Computed values

Formula & Symmetry & Functional & Theoretical band-gap energy [eV] \\
\hline
PdSe2F & C2221 & HISS & 0.0 \\